Relaxed structures from a DFT study of Nb on Si's site at the 90° Shockley partial in Si (Fd-3m)

They can include metastable forms and reference structures, such as a clean host or a free molecule. Learned potentials proposed many of the starting structures, and made any amorphous part.

The defect in the dipole's cell (NbSi575, charge -1), relaxed in r2SCAN:
576
Lattice="18.8433 -18.9121 -0.0004 21.0148 18.9121 -0.0003 0 0 15.3992" pbc="T T T"
Si 16.446 -13.006 0.036
Si 23.083 -12.993 0.042
Si 18.663 -12.212 0.033
Si 25.255 -12.157 0.038
Si 11.926 -9.871 0.024
Si 7.477 -6.665 0.045
Si 9.707 -5.796 0.042
Si 30.705 3.327 0.031
Si 30.713 5.755 0.032
Si 32.94 6.637 0.037
Si 26.253 9.053 0.005
Si 28.496 9.845 0.027
Si 21.754 12.208 0.027
Si 17.328 13.013 0.02
Si 23.97 12.994 0.041
Si 21.009 -16.155 0.09
Si 16.538 -15.366 0.069
Si 9.699 -3.377 0.064
Si 31.765 -2.858 0.07
Si 5.071 -2.752 0.099
Si 37.897 -0.398 0.135
Si 35.337 2.735 0.073
Si 8.65 2.902 0.127
Si 4.341 3.567 0.096
Si 17.221 15.361 0.056
Si 23.874 15.354 0.078
Si 19.403 16.161 0.069
Si 4.747 -0.394 0.248
Si 2.492 0.4 0.172
Si 35.606 0.376 0.161
Si 31.256 -0.593 0.453
Si 9.096 0.622 0.528
Si 11.365 0.633 1.424
Si 29.043 -0.608 1.553
Si 15.749 -0.394 1.701
Si 26.43 -3.588 1.836
Si 13.152 -3.477 1.825
Si 19.896 -3.543 1.844
Si 28.644 -2.9 1.817
Si 15.452 -2.741 1.825
Si 22.13 -2.738 1.845
Si 22.388 -0.386 1.806
Si 18.013 0.398 1.773
Si 24.634 0.407 1.784
Si 18.284 2.751 1.824
Si 11.778 2.916 1.784
Si 20.522 3.549 1.843
Si 13.992 3.606 1.805
Si 14.051 5.947 1.842
Si 15.292 -9.848 1.924
Si 21.945 -9.847 1.92
Si 28.52 -9.793 1.872
Si 17.523 -9.06 1.916
Si 24.14 -9.038 1.913
Si 30.735 -6.782 1.868
Si 17.558 -6.696 1.879
Si 24.162 -6.695 1.879
Si 32.912 -5.965 1.936
Si 13.086 -5.86 1.878
Si 19.789 -5.903 1.876
Si 26.367 -5.925 1.86
Si 24.96 2.751 1.855
Si 27.258 3.492 1.875
Si 20.628 5.908 1.873
Si 27.33 5.866 1.904
Si 29.596 6.61 1.949
Si 16.254 6.724 1.852
Si 22.862 6.697 1.888
Si 9.686 6.803 1.864
Si 16.269 9.073 1.873
Si 22.896 9.06 1.918
Si 11.903 9.815 1.87
Si 25.129 9.845 1.933
Si 18.474 9.857 1.906
Si 18.435 12.21 1.936
Si 17.69 -16.15 1.999
Si 19.888 -15.355 2.004
Si 13.088 -13.031 1.968
Si 19.783 -12.999 1.963
Si 15.314 -12.219 1.956
Si 21.981 -12.202 1.961
Si 10.815 -9.038 1.951
Si 10.829 -6.63 1.955
Si 6.32 -5.893 1.976
Si 32.849 -3.636 1.98
Si 6.248 -3.519 2.012
Si 34.985 -2.762 2.002
Si 8.469 -2.652 2.025
Si 39.006 0.402 2.047
Si 31.951 2.643 1.996
Si 5.44 2.767 2.031
Si 34.173 3.509 1.991
Si 7.568 3.662 2.04
Si 7.508 5.994 1.969
Si 29.611 9.019 1.951
Si 25.106 12.215 1.963
Si 20.635 13.002 1.952
Si 20.532 15.358 1.985
Si 22.731 16.147 2.004
Si 1.405 -0.404 2.075
Si 34.607 -0.417 2.146
Si 5.814 0.42 2.198
Si 32.318 0.304 2.296
Si 8.093 -0.312 2.386
Si 12.377 -0.302 3.422
Si 28.056 0.303 3.552
Si 14.671 0.411 3.599
Si 12.027 -2.647 3.741
Si 19.084 -0.397 3.714
Si 25.759 -0.395 3.662
Si 21.34 0.408 3.74
Si 14.997 2.758 3.724
Si 10.774 3.761 3.736
Si 18.639 -9.844 3.846
Si 25.225 -9.823 3.843
Si 14.169 -9.054 3.846
Si 20.853 -9.049 3.841
Si 27.421 -9.046 3.8
Si 14.199 -6.672 3.808
Si 20.886 -6.69 3.805
Si 27.425 -6.726 3.788
Si 29.643 -6.048 3.786
Si 16.453 -5.904 3.8
Si 23.1 -5.885 3.801
Si 29.649 -3.745 3.757
Si 16.553 -3.54 3.759
Si 23.207 -3.529 3.769
Si 18.814 -2.749 3.765
Si 25.43 -2.739 3.755
Si 28.397 2.653 3.776
Si 21.605 2.76 3.77
Si 23.866 3.548 3.784
Si 17.217 3.555 3.75
Si 17.314 5.918 3.784
Si 23.967 5.91 3.813
Si 10.779 6.067 3.777
Si 12.997 6.748 3.776
Si 19.536 6.701 3.8
Si 26.221 6.679 3.83
Si 13 9.068 3.797
Si 19.565 9.059 3.83
Si 15.201 9.833 3.817
Si 21.783 9.849 3.846
Si 15.175 12.159 3.845
Si 21.005 -16.155 3.938
Si 16.558 -15.354 3.92
Si 16.458 -12.994 3.886
Si 23.082 -12.993 3.892
Si 18.672 -12.205 3.883
Si 25.254 -12.157 3.888
Si 11.931 -9.858 3.876
Si 7.476 -6.664 3.896
Si 9.707 -5.795 3.893
Si 9.698 -3.376 3.915
Si 31.783 -2.891 3.928
Si 5.068 -2.753 3.948
Si 35.364 2.751 3.924
Si 30.732 3.376 3.895
Si 4.338 3.566 3.945
Si 30.719 5.787 3.886
Si 32.95 6.655 3.889
Si 26.253 9.057 3.857
Si 28.496 9.847 3.878
Si 21.75 12.21 3.876
Si 17.346 12.996 3.87
Si 23.967 12.994 3.892
Si 17.256 15.346 3.909
Si 23.87 15.355 3.927
Si 19.43 16.155 3.92
Si 37.973 -0.397 3.987
Si 2.483 0.399 4.011
Si 35.729 0.399 4.019
Si 8.648 2.898 3.977
Si 4.74 -0.395 4.092
Si 31.329 -0.614 4.286
Si 9.093 0.619 4.38
Si 11.362 0.631 5.276
Si 29.114 -0.597 5.404
Si 15.744 -0.393 5.552
Si 18.005 0.401 5.625
Si 24.73 0.397 5.63
Si 11.776 2.915 5.637
Si 28.52 -9.791 5.722
Si 30.736 -6.772 5.723
Si 17.564 -6.692 5.73
Si 24.172 -6.686 5.729
Si 13.085 -5.859 5.729
Si 19.797 -5.898 5.727
Si 26.378 -5.912 5.71
Si 26.452 -3.572 5.683
Si 13.15 -3.476 5.676
Si 19.908 -3.538 5.693
Si 28.671 -2.885 5.668
Si 15.45 -2.741 5.676
Si 22.147 -2.732 5.693
Si 22.45 -0.385 5.653
Si 24.981 2.747 5.697
Si 18.282 2.754 5.675
Si 27.278 3.48 5.704
Si 13.99 3.605 5.658
Si 20.522 3.551 5.697
Si 14.05 5.946 5.7
Si 20.627 5.911 5.725
Si 27.339 5.858 5.746
Si 16.253 6.723 5.721
Si 22.862 6.698 5.741
Si 9.685 6.804 5.714
Si 11.902 9.823 5.722
Si 13.099 -13.023 5.817
Si 19.788 -12.995 5.815
Si 15.323 -12.213 5.807
Si 21.985 -12.197 5.812
Si 15.298 -9.843 5.775
Si 21.95 -9.842 5.771
Si 17.529 -9.056 5.767
Si 10.816 -9.036 5.804
Si 24.146 -9.031 5.764
Si 10.828 -6.629 5.807
Si 32.932 -6.006 5.775
Si 6.318 -5.892 5.826
Si 32.892 -3.693 5.807
Si 35.01 -2.776 5.839
Si 31.977 2.65 5.839
Si 34.191 3.519 5.842
Si 7.508 5.995 5.82
Si 29.599 6.618 5.804
Si 29.611 9.023 5.805
Si 16.271 9.071 5.758
Si 22.895 9.061 5.77
Si 25.129 9.842 5.787
Si 18.476 9.854 5.762
Si 18.44 12.205 5.795
Si 25.104 12.214 5.815
Si 20.638 13 5.808
Si 20.537 15.355 5.846
Si 17.697 -16.146 5.854
Si 19.893 -15.351 5.857
Si 6.245 -3.518 5.863
Si 8.467 -2.652 5.875
Si 1.428 -0.402 5.934
Si 39.044 0.408 5.909
Si 5.438 2.768 5.881
Si 7.566 3.663 5.889
Si 22.735 16.148 5.86
Si 34.695 -0.422 5.955
Si 5.803 0.419 6.048
Si 32.449 0.321 6.051
Si 8.085 -0.312 6.236
Si 12.374 -0.304 7.272
Si 14.667 0.409 7.449
Si 25.852 -0.392 7.535
Si 28.191 0.304 7.484
Si 27.426 -9.036 7.65
Si 27.435 -6.716 7.637
Si 29.647 -6.017 7.64
Si 16.453 -5.905 7.649
Si 29.675 -3.709 7.618
Si 16.555 -3.54 7.607
Si 23.223 -3.521 7.618
Si 18.817 -2.749 7.611
Si 25.45 -2.726 7.605
Si 12.025 -2.648 7.592
Si 19.093 -0.397 7.553
Si 21.357 0.404 7.573
Si 28.412 2.656 7.613
Si 14.996 2.754 7.575
Si 21.616 2.757 7.617
Si 17.217 3.548 7.603
Si 23.882 3.537 7.631
Si 10.774 3.767 7.587
Si 17.318 5.907 7.64
Si 10.78 6.074 7.629
Si 12.996 6.76 7.629
Si 16.459 -12.997 7.738
Si 23.085 -12.99 7.744
Si 18.673 -12.204 7.735
Si 25.257 -12.152 7.739
Si 11.932 -9.865 7.727
Si 18.642 -9.844 7.698
Si 25.231 -9.817 7.693
Si 14.168 -9.058 7.696
Si 20.857 -9.046 7.692
Si 7.474 -6.663 7.747
Si 14.199 -6.674 7.658
Si 20.894 -6.686 7.656
Si 23.11 -5.878 7.651
Si 9.706 -5.795 7.744
Si 31.847 -2.939 7.733
Si 30.734 3.355 7.745
Si 30.726 5.773 7.731
Si 23.971 5.901 7.661
Si 32.952 6.645 7.74
Si 19.536 6.702 7.653
Si 26.228 6.659 7.68
Si 26.255 9.044 7.708
Si 12.997 9.084 7.653
Si 19.567 9.06 7.686
Si 28.494 9.848 7.729
Si 15.188 9.876 7.692
Si 21.784 9.85 7.698
Si 15.149 12.219 7.744
Si 21.751 12.21 7.732
Si 17.342 12.997 7.724
Si 23.968 12.996 7.744
Si 21.009 -16.153 7.791
Si 16.555 -15.356 7.775
Si 9.696 -3.376 7.765
Si 5.069 -2.751 7.801
Si 37.988 -0.394 7.837
Si 35.361 2.741 7.778
Si 8.648 2.902 7.828
Si 4.341 3.569 7.797
Si 17.246 15.342 7.769
Si 23.872 15.357 7.782
Si 19.422 16.157 7.777
Si 2.483 0.4 7.877
Si 35.749 0.397 7.863
Si 31.502 -0.655 7.956
Si 4.741 -0.394 7.952
Si 9.09 0.622 8.229
Si 11.359 0.632 9.125
Si 29.433 -0.522 9.322
Si 15.747 -0.395 9.397
Si 13.15 -3.478 9.524
Si 19.906 -3.543 9.539
Si 26.501 -3.538 9.521
Si 28.714 -2.784 9.519
Si 15.45 -2.743 9.524
Si 22.145 -2.737 9.537
Si 22.441 -0.389 9.495
Si 18.009 0.397 9.466
Si 24.725 0.382 9.463
Si 18.285 2.749 9.523
Si 11.775 2.915 9.486
Si 20.524 3.549 9.541
Si 13.989 3.605 9.506
Si 14.05 5.945 9.546
Si 15.286 -9.863 9.624
Si 21.956 -9.836 9.621
Si 28.525 -9.776 9.574
Si 17.519 -9.068 9.616
Si 24.154 -9.019 9.613
Si 17.558 -6.701 9.578
Si 24.189 -6.671 9.578
Si 30.735 -6.737 9.584
Si 13.085 -5.861 9.578
Si 19.792 -5.904 9.574
Si 26.398 -5.883 9.557
Si 24.991 2.731 9.552
Si 27.298 3.444 9.557
Si 27.342 5.833 9.603
Si 20.629 5.909 9.573
Si 29.594 6.61 9.641
Si 16.253 6.721 9.568
Si 22.864 6.696 9.587
Si 9.688 6.817 9.565
Si 16.271 9.069 9.605
Si 22.897 9.06 9.619
Si 25.13 9.842 9.633
Si 11.903 9.851 9.576
Si 18.473 9.859 9.614
Si 17.696 -16.149 9.707
Si 19.893 -15.351 9.709
Si 13.075 -13.075 9.667
Si 19.789 -12.994 9.666
Si 15.303 -12.241 9.657
Si 21.987 -12.193 9.662
Si 10.815 -9.04 9.652
Si 10.828 -6.631 9.656
Si 6.319 -5.892 9.677
Si 32.894 -5.876 9.675
Si 6.247 -3.518 9.714
Si 34.985 -2.778 9.694
Si 8.467 -2.651 9.726
Si 31.938 2.515 9.666
Si 5.442 2.771 9.733
Si 34.154 3.447 9.705
Si 7.569 3.668 9.74
Si 7.512 6.002 9.67
Si 29.611 9.019 9.653
Si 18.435 12.212 9.651
Si 25.106 12.214 9.664
Si 20.636 13.003 9.661
Si 20.534 15.358 9.7
Si 22.732 16.15 9.713
Si 32.787 -3.518 9.781
Si 1.412 -0.401 9.796
Si 34.734 -0.429 9.806
Si 39.016 0.403 9.783
Si 32.456 0.14 9.883
Si 5.808 0.422 9.902
Si 8.088 -0.311 10.088
Si 12.376 -0.304 11.12
Si 14.67 0.408 11.296
Si 12.027 -2.648 11.44
Si 19.085 -0.401 11.398
Si 25.772 -0.448 11.383
Si 28.036 0.263 11.384
Si 21.342 0.404 11.41
Si 14.997 2.754 11.422
Si 17.219 3.547 11.449
Si 10.775 3.766 11.436
Si 18.635 -9.851 11.546
Si 25.241 -9.801 11.542
Si 14.163 -9.067 11.545
Si 20.85 -9.053 11.539
Si 27.437 -9.003 11.498
Si 14.196 -6.681 11.507
Si 20.885 -6.695 11.503
Si 27.456 -6.672 11.488
Si 16.45 -5.91 11.497
Si 23.1 -5.892 11.497
Si 29.666 -5.934 11.493
Si 29.708 -3.599 11.47
Si 16.553 -3.544 11.455
Si 23.209 -3.539 11.464
Si 18.815 -2.753 11.458
Si 25.442 -2.779 11.454
Si 28.376 2.614 11.512
Si 21.612 2.756 11.462
Si 23.877 3.539 11.472
Si 17.319 5.907 11.486
Si 23.971 5.902 11.507
Si 10.78 6.073 11.476
Si 19.537 6.702 11.501
Si 26.227 6.664 11.523
Si 12.997 6.757 11.474
Si 12.998 9.079 11.494
Si 19.567 9.06 11.534
Si 21.784 9.85 11.546
Si 15.187 9.873 11.53
Si 21.011 -16.151 11.642
Si 16.548 -15.366 11.623
Si 16.449 -13.007 11.587
Si 23.09 -12.983 11.593
Si 18.664 -12.211 11.584
Si 25.263 -12.14 11.587
Si 11.925 -9.875 11.574
Si 7.476 -6.665 11.596
Si 9.707 -5.795 11.592
Si 9.698 -3.377 11.614
Si 31.662 -2.33 11.572
Nb 30.65 0.539 11.616
Si 35.357 2.718 11.629
Si 30.743 3.34 11.578
Si 4.344 3.573 11.646
Si 30.705 5.774 11.576
Si 32.944 6.628 11.585
Si 26.255 9.047 11.553
Si 28.495 9.845 11.577
Si 15.143 12.215 11.569
Si 21.752 12.21 11.58
Si 17.332 13.01 11.579
Si 23.968 12.995 11.593
Si 17.234 15.359 11.621
Si 23.871 15.356 11.632
Si 19.415 16.158 11.63
Si 5.068 -2.751 11.651
Si 37.944 -0.399 11.718
Si 2.483 0.402 11.729
Si 8.65 2.901 11.677
Si 4.741 -0.393 11.801
Si 35.679 0.371 11.77
Si 9.095 0.622 12.078
Si 11.364 0.632 12.974
Si 15.746 -0.396 13.246
Si 29.014 -0.569 13.341
Si 22.413 -0.39 13.333
Si 18.008 0.396 13.315
Si 24.677 0.393 13.304
Si 11.778 2.916 13.334
Si 28.524 -9.777 13.417
Si 17.555 -6.703 13.427
Si 24.163 -6.696 13.429
Si 30.732 -6.747 13.406
Si 13.085 -5.862 13.426
Si 19.789 -5.906 13.423
Si 26.366 -5.923 13.414
Si 32.867 -5.833 13.445
Si 26.436 -3.593 13.402
Si 13.151 -3.479 13.373
Si 19.902 -3.545 13.387
Si 32.753 -3.452 13.416
Si 28.63 -2.865 13.391
Si 15.451 -2.743 13.373
Si 22.141 -2.74 13.385
Si 18.285 2.747 13.37
Si 24.974 2.741 13.394
Si 20.523 3.548 13.389
Si 27.274 3.477 13.429
Si 13.992 3.604 13.355
Si 14.051 5.945 13.393
Si 20.63 5.908 13.421
Si 27.332 5.854 13.45
Si 16.254 6.721 13.414
Si 22.864 6.696 13.434
Si 9.688 6.816 13.411
Si 16.27 9.07 13.445
Si 11.904 9.843 13.413
Si 13.066 -13.073 13.517
Si 19.784 -13 13.514
Si 15.297 -12.243 13.505
Si 21.981 -12.201 13.511
Si 15.283 -9.864 13.474
Si 21.945 -9.847 13.469
Si 17.516 -9.07 13.465
Si 10.814 -9.041 13.501
Si 24.141 -9.037 13.462
Si 10.828 -6.633 13.504
Si 6.32 -5.893 13.526
Si 34.954 -2.75 13.54
Si 31.916 2.542 13.527
Si 34.144 3.451 13.528
Si 7.512 6.002 13.517
Si 29.592 6.604 13.505
Si 29.611 9.015 13.5
Si 22.898 9.059 13.466
Si 25.13 9.842 13.48
Si 18.473 9.86 13.461
Si 18.434 12.214 13.496
Si 25.108 12.213 13.511
Si 20.635 13.002 13.509
Si 20.531 15.357 13.547
Si 17.691 -16.152 13.556
Si 19.888 -15.355 13.558
Si 6.249 -3.518 13.562
Si 8.469 -2.651 13.575
Si 1.412 -0.403 13.646
Si 39.016 0.402 13.633
Si 5.443 2.771 13.581
Si 7.57 3.668 13.588
Si 22.73 16.149 13.562
Si 34.483 -0.428 13.654
Si 32.077 0.135 13.703
Si 5.812 0.422 13.749
Si 8.092 -0.311 13.936
Si 12.379 -0.304 14.97
Si 14.673 0.408 15.147
Si 25.675 -0.4 15.25
Si 27.921 0.324 15.178
Si 27.421 -9.046 15.35
Si 27.423 -6.729 15.338
Si 29.64 -6.049 15.337
Si 16.451 -5.908 15.347
Si 23.093 -5.892 15.349
Si 29.642 -3.749 15.309
Si 16.553 -3.542 15.305
Si 23.191 -3.537 15.322
Si 18.815 -2.752 15.309
Si 25.407 -2.749 15.311
Si 12.028 -2.648 15.29
Si 19.083 -0.398 15.25
Si 21.339 0.405 15.266
Si 14.998 2.754 15.272
Si 21.608 2.757 15.313
Si 17.22 3.544 15.297
Si 23.87 3.542 15.324
Si 10.775 3.768 15.284
Si 17.321 5.902 15.331
Si 10.78 6.075 15.323
Si 19.538 6.7 15.349
Si 12.998 6.758 15.321
Si 12.997 9.082 15.336
Si 18.633 -9.852 15.395
Si 25.225 -9.823 15.392
Si 14.164 -9.062 15.394
Si 20.848 -9.055 15.389
Si 14.197 -6.678 15.356
Si 20.88 -6.696 15.354
Si 28.362 2.65 15.357
Si 23.968 5.906 15.358
Si 26.221 6.673 15.377
Si 19.569 9.058 15.38
Si 21.785 9.848 15.394
Si 15.179 9.895 15.353
Si 15.131 12.248 15.366
